DyNi4As2 (space group P42/mnm) | r²SCAN | energy of formation -0.66 eV/atom
Na<sub>2</sub>BeSe<sub>2</sub> (space group Ibam) | r2SCAN+rVV10 | calculated band gap 3.57 eV
Sc<sub>3</sub>Cu<sub>2</sub>Ga (space group P4/mmm) | r²SCAN | net moment 0.00 μB/atom
ordered Ba<sub>1.5</sub>Ca<sub>0.5</sub>Zn (space group P4mm) | PBEsol | energy of formation -0.11 eV/atom
Zr<sub>5</sub>Sn<sub>3</sub>O (space group P6<sub>3</sub>/mcm), (11-22) surface | r²SCAN (remark: on (11−22), next to Zr) | energy of H2's fragments side by side in r2SCAN -2.29 eV
Zn<sub>16</sub>Si<sub>16</sub>Sb<sub>31</sub>As (space group C2), (100) surface | r²SCAN (remark: may be polar) | surface energy 0.73 J/m2
L12 ScGa<sub>3</sub> | r²SCAN | net moment 0.00 μB/atom
Cu<sub>8</sub>Hg<sub>4</sub>TcSi<sub>3</sub>Te<sub>8</sub>Se<sub>8</sub> (space group C2) | r2SCAN+rVV10 | bulk modulus 63 GPa
PbMg<sub>8</sub>Hg<sub>3</sub>S<sub>12</sub> (space group P1), (-132) surface | r²SCAN | surface energy 0.48 J/m2
CoAs<sub>2</sub>O<sub>6</sub> (space group P-31m) | r2SCAN+U | density 5.66 g/cm³ | energy above competing phases -59 meV/atom
LaNiB<sub>3</sub>O<sub>7</sub> (space group Cmme) | r2SCAN+U+rVV10 | volume 9.1 Å³/atom
LiAgGa<sub>2</sub>Te<sub>4</sub> (space group I-4), neutral Ag vacancy (V<sub>Ag</sub>), Ag-rich | r2SCAN+rVV10 | defect formation energy 0.74 eV